ZnInGaO₄ (indium gallium zinc oxide) [R3m], W_In defect, with the pure elements as reservoirs
functional: rev-vdW-DF2 with HSE06 band edges
remark: not checked against measurements
formation energy with the Fermi level at midgap: -2.35 eV
defect charge state q (EF at midgap): 3 e

amorphous-phase Ga₂O₃, O atom (bonded to 4 Ga at 1.83 to 2.09 Å), defect-free, quenched sample 3
functional: HSE06 on r2SCAN geometries
remark: such values missed their lab check; a learned potential made the glass
electric quadrupole coupling constant C_Q of the O-17 nucleus: -3.19 MHz

bixbyite indium sesquioxide, (V_In + Mg_In) complex, charge 0, spin 1, on the In site with 6 O at a mean 2.18 Å and the In site with 6 O at a mean 2.19 Å, about C1 symmetry, nucleus: O with 1 O at 1.21 Å, 1.21 Å from the atom with the most spin
functional: DD-PBE0 on HSE06 geometries
¹⁷O hyperfine coupling (Axx + Ayy + Azz)/3: -38.9 MHz
¹⁷O anisotropic HFCC A_aniso (A∥ = A_iso + 2A_aniso): 44.4 MHz
¹⁷O nuclear quadrupole coupling e²Qq/h: -9.07 MHz
spin density integrated over the atom's Voronoi cell: 0.946 electrons

the reaction SiHI2* → SiI2* + H* on Mo(111)
functional: RPBE//rev-vdW-DF2
remark: the path may rise further; only an estimate, as no saddle converged; further bonds break past the saddle
energy barrier for the surface reaction from the adsorbed initial state: 0.00 eV

amorphous In-Ga oxide (In:Ga = 2:1), In atom (bonded to 5 O; 3.35 Å from the defect) at an O vacancy holding one H (charge -1; as H on metal; the missing O was bonded to 2 In and 1 Ga; nearest metals In at 1.8 Å, In at 2.2 Å, Ga at 2.9 Å, Ga at 3.2 Å and Ga at 3.2 Å)
functional: LAK on r2SCAN geometries
remark: such values missed their lab check, which had only other elements; a learned potential made the glass; it may ionize in a larger cell; metals trap two of the electrons, and in HSE06 such forms are almost never as stable as charge +1
QCC C_Q for In-115: 321 MHz

RuF4 adsorbed on Ru/Si-terminated CsCl-type RuSi(110)
functional: detailed balance with unit sticking on rev-vdW-DF2
remark: this method missed its lab check on binding energies
log10 k_des (s⁻¹) at 200 °C: -20.2
log10 k_des (s⁻¹) at 300 °C: -13.4
log10 k_des (s⁻¹) at 400 °C: -8.6

gaseous Mo(iPr-amd)3, iPr-amd: N,N'-diisopropylacetamidinato
functional: r2SCAN-D4//PBE0-D3(BJ)
broken-symmetry (BS) doublet energy referenced to the quartet: 83.6 kJ mol⁻¹

amorphous HfO2 with 6.7 OH per nm², tetrakis(tert-butoxo)hafnium adsorbed on a full inhibitor layer of ethanol (bound by EtOH + OH* → C2H5O* + H2O; 5.9 per nm²), 1.19 nm² cell, gas at 10 Pa
functional: transition-state theory on r2SCAN+rVV10
remark: not checked against measurements; crowded by its periodic images; one patch of a glass that a learned potential made; with estimated vibrations
common logarithm of the fraction of sites occupied by the intact molecule at equilibrium at 250 °C, disregarding reactions: -8.4